DFT results

- trigonal calcium iodide (P3̄m1): r2SCAN+rVV10 bulk modulus B0 14 GPa
- tetragonal CsCeNb₂O₇ (P4/mmm): r2SCAN+U magnetic moment 0.00 μ_B/atom
- hexagonal CeNiP (P6₃/mmc): r2SCAN meta-GGA free-carrier plasma energy without interband screening 1.25 eV, lowest bare plasma energy over all polarisations 0.77 eV, lowest plasmon frequency 15.82 eV, opaque-surface solar absorptance α_sol 52 %, T_vis of a 10 nm film 29 %, hyperbolic spectral bandwidth Δ(ħω) 0.00 eV
- HoCo4B4 (P42/nmc): r2SCAN meta-GGA B–B nearest-neighbor distance 1.75 Å, shortest Co–B distance 2.03 Å, shortest Ho–Co distance 2.80 Å
- monoclinic CuNi₂Se₃ (P2₁/m): HSE06 hybrid DFT largest absolute integrated magnetization in any Ni atomic sphere 1.05 μ_B
- orthorhombic Ba₅Sr₂Zn (Pbam): r2SCAN meta-GGA normalized volume derivative of the magnetic moment, (V/M)(dM/dV) 0.40, bulk modulus 10.2 GPa
- monoclinic C₇H₇CaNO₆ (C2/c): r2SCAN+rVV10 formation energy -0.89 eV/atom
- tetragonal Ba₂Ag₂CoO₂Se₂ (I4/mmm): r2SCAN meta-GGA shortest Co–O distance 2.08 Å, shortest Ba–O distance 2.75 Å, shortest Ag–Se distance 2.76 Å
- cubic Ho₄FeGa₁₂ (Im3̄m): r2SCAN meta-GGA real part of the relative permittivity at 633 nm -4.5, imaginary part of the dielectric function at 633 nm 27
- Zn3AsAt3 (Pm): r2SCAN+rVV10 effective mass of electrons 0.12 m0
- monoclinic C₂₀H₁₂Cl₄N₂ (P2₁/c): r2SCAN+rVV10 mean Bader charge on carbon atoms 0.13 e, mean Bader charge on hydrogen atoms 0.07 e, mean Bader charge on nitrogen atoms -1.28 e, mean Bader charge on chlorine atoms -0.23 e
- tetragonal Rb₄LuSbCl₁₂ (P4/mmm): r2SCAN+rVV10 modulus of the lutetium nuclear quadrupole coupling e²Qq/h 189 MHz, highest pure quadrupole resonance frequency of lutetium 40.5 MHz, electric field gradient Vzz at Sb -1.65 ×10²¹ V/m², (Vxx − Vyy)/Vzz at the Sb site 0.00, modulus of the antimony nuclear quadrupole coupling e²Qq/h 21.7 MHz, highest pure quadrupole resonance frequency of antimony 6.51 MHz